Lu4Zr3O12 in P1 by r2SCAN (remark: signs depend on the cell's orientation) => piezoelectric coefficient e21 -0.01 C/m², piezoelectric coefficient e22 0.23 C/m², piezoelectric coefficient e23 0.42 C/m², piezoelectric coefficient e24 -0.12 C/m², piezoelectric coefficient e25 -0.22 C/m², piezoelectric coefficient e26 -0.21 C/m²
SbO5As in P2_12_12_1 by r2SCAN (remark: signs depend on the cell's orientation) => piezoelectric coefficient e14 0.10 C/m², piezoelectric coefficient e25 -0.01 C/m², piezoelectric coefficient e36 0.06 C/m²
wurtz-stannite ZnAg2SiS4 by r2SCAN (remark: signs depend on the cell's orientation) => piezoelectric coefficient e15 -0.14 C/m², piezoelectric coefficient e24 -0.22 C/m², piezoelectric coefficient e31 -0.10 C/m², piezoelectric coefficient e32 -0.21 C/m², piezoelectric coefficient e33 0.33 C/m²
RhPS in P2_13 by r2SCAN (remark: signs depend on the cell's orientation) => piezoelectric coefficient e14 0.13 C/m²
Sn2IF3 in C222_1 by r2SCAN (remark: signs depend on the cell's orientation) => piezoelectric coefficient e14 -0.13 C/m², piezoelectric coefficient e25 -0.02 C/m², piezoelectric coefficient e36 0.07 C/m²
VInMg2O6 in R3 by r2SCAN (remark: signs depend on the cell's orientation) => piezoelectric coefficient e11 -0.69 C/m², piezoelectric coefficient e14 0.28 C/m², piezoelectric coefficient e15 1.57 C/m², piezoelectric coefficient e22 0.59 C/m², piezoelectric coefficient e31 0.99 C/m², piezoelectric coefficient e33 1.24 C/m²
SrTeSe2 in Pm by r2SCAN+rVV10 and r2SCAN (remark: signs depend on the cell's orientation) => piezoelectric coefficient e31 0.41 C/m², piezoelectric coefficient e32 1.15 C/m², piezoelectric coefficient e33 0.56 C/m², piezoelectric coefficient e35 -0.58 C/m²
Mo2TaO8 in Cm by r2SCAN+U and HSE06 (remark: signs depend on the cell's orientation) => piezoelectric coefficient e31 0.06 C/m², piezoelectric coefficient e32 -0.44 C/m², piezoelectric coefficient e33 -0.22 C/m², piezoelectric coefficient e35 -0.06 C/m²
SnScFe2O6 in P1 by r2SCAN+U and HSE06 (remark: signs depend on the cell's orientation) => piezoelectric coefficient e21 -0.09 C/m², piezoelectric coefficient e22 0.18 C/m², piezoelectric coefficient e23 -0.01 C/m², piezoelectric coefficient e24 -0.32 C/m², piezoelectric coefficient e25 0.06 C/m², piezoelectric coefficient e26 -0.07 C/m²
BaAs in P-62m by r2SCAN+rVV10 and r2SCAN (remark: signs depend on the cell's orientation) => piezoelectric coefficient e11 -0.08 C/m²
wurtzstannite ZnCu2GeS4 by r2SCAN (remark: signs depend on the cell's orientation) => piezoelectric coefficient e15 -0.04 C/m², piezoelectric coefficient e24 -0.03 C/m², piezoelectric coefficient e31 -0.08 C/m², piezoelectric coefficient e32 -0.12 C/m², piezoelectric coefficient e33 0.15 C/m²
CuLa3GeSe7 in P6_3 by r2SCAN+rVV10 and r2SCAN (remark: signs depend on the cell's orientation) => piezoelectric coefficient e14 0.03 C/m², piezoelectric coefficient e15 0.21 C/m², piezoelectric coefficient e31 0.44 C/m², piezoelectric coefficient e33 -0.61 C/m²